With r2SCAN, we obtain for AlInO3 (space group #155) an effective mass of electrons of 0.28 m_0.